Q: What does HSE06 hybrid DFT give for the (100) surface of K2NaNbSe4 (I-42m) (4.0 Å film)?
A: The E_vac − E_VBM is 6.14 eV.

Task: estimate the r2SCAN meta-GGA result for Zn4P2SbAs5 (Cm, #8) (remark: doubtful: the gap is so narrow that the bands may be inverted).
Answer: average electron effective mass 0.32 m₀

Task: estimate the r2SCAN meta-GGA result for InAlGaP2As (C2, #5).
Answer: hole effective mass (harmonic mean over directions) 0.243 m₀, Hill shear modulus 43.21 GPa, Hill-averaged Young's modulus 109.2 GPa, E_mix (ref. InAl2P2As and InGa2P2As, both Imm2) 1.831 meV per atom, VRH Poisson's ratio 0.263 and calculated Vickers hardness (empirical relation) 6.525 GPa

Q: What does mTASK give for S at the O position (S_O) (next to 1 Se and 2 V) in H2VSeO5 (P-1, #2) (1/20 substitution)?
A: The total magnetic moment per cell is 4 μB and the largest local magnetic moment (spin contribution) is 1.323 μB.

Q: What does HSE06 hybrid DFT give for the calcium zinc oxide Ca2ZnO3 (Cmc21, #36)?
A: The atomic volume is 14.8 Å^3/atom.

Q: What does PET-OMat-S (machine-learned potential) give for the magnesium scandium germanide MgSc2Ge2 (P4/mbm, #127)?
A: The elastic tensor component C44 is 71.79 GPa, the VRH Poisson's ratio is 0.231, the aggregate compressional wave velocity VP is 5.929 km/s, the transverse elastic wave velocity in the polycrystal is 3.505 km/s and the θD from the mean sound velocity is 429.3 K.

Q: What does r2SCAN meta-GGA give for a neutral vacancy on the C sublattice (VC) (next to 3 Nb and 3 Ti) in niobium titanium carbide NbTi2C3 (P-3m1, #164) (supercell of 24 atoms)?
A: The N(E) within ~0.4 eV of EF is 0.265 states/eV per atom.

Task: estimate the GLLB-SC result for BaSrSbI (R3m, #160).
Answer: hole effective mass (harmonic mean over directions) 0.752 m₀

Q: What does HSE06 hybrid DFT give for a (100)-oriented surface of rubidium sodium tantalum selenide RbNa2TaSe4 (I-42m, #121) (thickness t = 15.1 Å)?
A: The surface energy σ is 0.16 J/m2.

Q: What does r2SCAN meta-GGA give for Cu at the Mg position (CuMg) (10-fold site) in Ba-Mg-Al compound BaMg9Al3 (C2/m, #12) (1/36 substitution)?
A: The unit cell dimension a is 5.704 Å, the cell length b is 14.40 Å, the cell length c is 7.740 Å, the average distance from the dopant site to its 10 nearest neighbors is 2.897 Å and the change in average atomic volume is -1.694 %.

Q: What does PET-MAD-S 1.6 (machine-learned potential) give for PdNb2S3Se3 (Cm) (remark: doubtful: it includes the strain energy of another functional's geometry)?
A: The formation energy from the elements is -0.90 eV per atom.

Task: estimate the r2SCAN meta-GGA result for Y6As2Sb3Bi (P-1).
Answer: unit cell dimension a 4.303 Å, cell length b 8.653 Å and cell length c 9.641 Å